Computed values

At the PBEsol level, Al substituting for Cd in Pt5CdP [P4/mmm] (1 in 4) shows an electronic DOS in a window of about ±0.4 eV centered on the Fermi energy of 0.389 states/eV per atom.